Calculated properties

Te on Sb's site at the Sb core of the 90° Shockley partial in AlSb (F-43m) (Burgers vector 1/6⟨112⟩, line along ⟨110⟩, glide plane (111), core structure: glide set, with the double-period reconstruction, one defect per 17.5 Å of line) was studied in r2SCAN (remark: this method missed its lab check in Si; the core shifts or is rebuilt, so it depends on the defects' spacing; includes the potential of a charged line, which depends on the cell), where its defect–dislocation binding energy at midgap EF, q = -2 at the core and q = +1 in the bulk, positive for attraction equals 1.17 eV and its segregation energy to the dislocation for charge state +1, sign chosen so that positive means attraction equals -0.11 eV. Within HSE06 on r²SCAN geometries, an O atom (neighbours Ga at 1.82 Å (which has 4 O), Zn at 1.95 Å (4 O), Ga at 2.01 Å (4 O); 2.88 Å from the defect) at an O vacancy (charge 0; the missing O was bonded to 3 Ga; nearest metals Ga at 1.5 Å, Ga at 1.5 Å, Ga at 2.0 Å, Ga at 3.2 Å and Zn at 3.3 Å) in amorphous Ga-Zn oxide (Ga:Zn = 5:1) (remark: such values missed their lab check; a learned potential made the glass) is found to have a C_Q(¹⁷O) of 4.96 MHz and an electric field gradient asymmetry parameter of 0.52.